Simulation summary

| compound | space group | case | theory | remark | result | observed |
|---|---|---|---|---|---|---|
| Sn2GeSi3N8 | Pm | - | PBEsol | doubtful | directional harmonic mean hole mass ⟨1/mh*⟩⁻¹ 1.559 m0 | - |
| CaPbZrTiO6 | Pm, #6 | biaxially strained by +3% in the (010) plane | SCAN | doubtful | directional harmonic mean hole mass ⟨1/mh*⟩⁻¹ 1.769 m0 | - |
| Mo4SSe7 | Cm, #8 | +2.4% (100) biaxial strain, out-of-plane dimension fixed | GFN1-xTB (tight binding) | doubtful: it relaxed to a cell whose proportions differ from the given one's by over 8% | directional harmonic mean hole mass ⟨1/mh*⟩⁻¹ 1.277 m0; strain energy 11.10 meV/atom; mean biaxial stress (tension positive) 3.546 GPa | - |
| cubic perovskite lead(II) titanate | - | - | WC | - | directional harmonic mean hole mass ⟨1/mh*⟩⁻¹ 0.412 m0 | - |
| lead strontium titanium oxide (PbSrTi2O6) | P4mm, #99 | - | revPBE | - | directional harmonic mean hole mass ⟨1/mh*⟩⁻¹ 1.523 m0 | - |
| Ge2Bi2SeTe4 | Cm | - | r2SCAN | - | directional harmonic mean hole mass ⟨1/mh*⟩⁻¹ 0.105 m0 | - |
| SiO2 (silicon(IV) oxide) | Pna2_1, #33 | -3% uniaxial strain parallel to [001] | PW91 | doubtful | directional harmonic mean hole mass ⟨1/mh*⟩⁻¹ 2.117 m0 | - |
| hafnium titanium sulfide (Hf3TiS8) | P2/m, #10 | - | LDA+U | - | directional harmonic mean hole mass ⟨1/mh*⟩⁻¹ 0.567 m0 | - |
| BaSrZr2O6 | P4/mmm | +5.4% shear strain between [100] and [001] | r2SCAN | - | directional harmonic mean hole mass ⟨1/mh*⟩⁻¹ 1.361 m0; strain energy 11.18 meV/atom; shearing stress (τ) 4.549 GPa | - |
| lead hafnium titanium oxide (Pb3HfTi2O9) | Pm, #6 | - | r2SCAN | doubtful | directional harmonic mean hole mass ⟨1/mh*⟩⁻¹ 0.536 m0 | - |
| barium tin titanium oxide (Ba2SnTiO6) | P4mm, #99 | shear strain of +3% between the [001] and [100] directions | LDA | doubtful | directional harmonic mean hole mass ⟨1/mh*⟩⁻¹ 1.090 m0 | - |
| Sc2InAl2N5 | Immm | +3% uniaxial strain along [100] | PBE | - | directional harmonic mean hole mass ⟨1/mh*⟩⁻¹ 0.585 m0 | - |
| indium aluminum gallium phosphide (In3AlGa2P6) | P31m, #157 | biaxially strained by +1% in the (0001) plane | PBEsol | - | directional harmonic mean hole mass ⟨1/mh*⟩⁻¹ 0.227 m0; strain energy 2.256 meV/atom; mean biaxial stress (tension positive) 1.551 GPa | - |
| Na2HCl | R-3m, #166 | - | PBEsol | - | directional harmonic mean hole mass ⟨1/mh*⟩⁻¹ 2.041 m0; G_VRH 13.99 GPa; Young's modulus (Voigt–Reuss–Hill average) 35.01 GPa; second-order elastic constant C11 40.34 GPa; second-order elastic constant C12 16.63 GPa | - |
| As2Te3 (diarsenic tritelluride) | C2/m, #12 | +1.6% uniaxial strain parallel to [100] | LDA | doubtful: the gap is so narrow that the bands may be inverted | directional harmonic mean hole mass ⟨1/mh*⟩⁻¹ 0.118 m0 | unstrained As2Te3 (C2/m): hole mass 0.5 m_e |
| Si2O3H2 | R-3, #148 | - | r2SCAN+D3(BJ) | - | directional harmonic mean hole mass ⟨1/mh*⟩⁻¹ 5.647 m0 | - |